First-principles data

r2SCAN+rVV10 run on SrPtGe2 (R-3m) finished: formation energy = -0.8 eV per atom
GGA-PBEsol run on AlB4P4Sb (Imm2) finished: volume = 14 Å³ per atom
GGA-PBEsol run on Nb3B4 (Immm), [010], [100] shear strain component = +3% finished: computed band gap = 0.0 eV [measured: unstrained Nb3B4 (Immm): band gap = 0 eV (metallic, no gap)]
GGA-PBEsol run on AgHf2N3 (P-3m1), fixed NaHf2N3 cell finished: mean distance to the nearest neighbour = 2.212 Å, mean distance from the Ag site to its 6 nearest neighbours = 2.595 Å
PET-OMat-S (machine-learned potential) run on VMnFeGa (F-43m) finished: longitudinal speed of sound in a polycrystal = 6.318 km/s, transverse speed of sound in a polycrystal = 3.444 km/s, elastic Debye temperature = 499.5 K
r2SCAN+rVV10 run on SnPt3S8 (C2/m), +1.2% biaxial strain parallel to (100) finished: lattice constant a = 22.06 Å, lattice constant b = 3.621 Å, lattice constant c = 6.263 Å, density = 6.643 g/cm³, mean distance to the nearest neighbour = 2.416 Å, shortest distance from Pt to its first shell of neighbours = 2.400 Å
BEEF-vdW run on CoNi3Sn2 (P-3m1), -3.6% biaxial strain parallel to (0001) finished: density of states within about 0.2 eV of the Fermi level = 0.642 states/eV per atom
r²SCAN run on CsCl-type CoSi (Pm-3m), -4.5% biaxial strain in the (001) plane finished: volume = 10 Å³ per atom
r²SCAN run on CrMn2Pd (Fm-3m) (remark: doubtful) finished: volume = 16 Å³ per atom
HSE run on Co5Ni3Pt2 (Amm2) finished: computed band gap = 0.0 eV
PET-OMAD-S (machine-learned potential) run on HfSb (P6_3/mmc) finished: volume = 24 Å³ per atom
GGA-PBEsol run on IrNi2Cu2Al5 (P4mm) finished: lowest optical phonon at the zone centre (negative if imaginary) = 75.70 cm⁻¹
LDA run on N2O (Pnma), +1.12% shear strain between [001] and [100] (remark: doubtful) finished: mean electron effective mass = 1.95 electron masses
r2SCAN-L run on RuFeP2 (P2_1/m), -0.5% biaxial strain parallel to (001) finished: net magnetic moment = 0.1 μB per atom
GGA-PBEsol run on Fe6Si (R-3m), FM state finished: formation energy = -0.2 eV per atom
GGA-PBEsol run on Co3PtCu2 (Amm2) finished: density = 11.87 g/cm³, mean distance to the nearest neighbour = 2.453 Å, lattice constant a = 3.603 Å, lattice constant b = 3.598 Å, lattice constant c = 10.77 Å, mean distance from the Pt site to its 12 nearest neighbours = 2.584 Å
HSE run on H2Ca2O3 (P-3m1) finished: computed smallest direct gap = 5.663 eV, median energy of the optical transitions = 11.72 eV
r²SCAN run on Hf2Nb2Si3 (C2/m) finished: computed band gap = 0.0 eV
optPBE-vdW run on Sc4IrCo (P4/mmm) finished: net magnetic moment = 0.1 μB per atom
r²SCAN run on orthorhombic AgAlO2, +1% biaxial (001) strain at constant perpendicular cell length finished: mean distance to the nearest neighbour = 1.916 Å, shortest distance from O to its first shell of neighbours = 1.761 Å, longest distance from O to its first shell of neighbours = 1.771 Å
PBEsol+D3(BJ) run on InGeTe3 (R-3), -4.5% biaxial (0001) strain at constant perpendicular cell length finished: computed band gap = 0.0 eV
LDA run on Ag2SbAsSe4 (Imma) (remark: doubtful: it includes the strain energy of another functional's geometry) finished: formation energy = -0.1 eV per atom
HSE run on SnHg2Mg3Se6 (C2) (remark: doubtful: it includes the strain energy of another functional's geometry) finished: formation energy = -0.8 eV per atom
GGA-PBEsol run on Cs3TlF6 (I4/mmm) finished: onset of strong absorption (10 per μm) = 4.614 eV, reflectance at 589 nm = 5.681 %, refractive index at 589 nm = 1.626, extinction coefficient at 589 nm = 0.000, refractive index at 193 nm = 1.575, extinction coefficient at 193 nm = 0.289